Simulation summary

When Rb3Co3F14 (P-1) is calculated with r²SCAN+U, the theoretical density is 3.87 g cm⁻³ and the formation energy ΔEcp relative to the most competing phases is 9 meV atom⁻¹.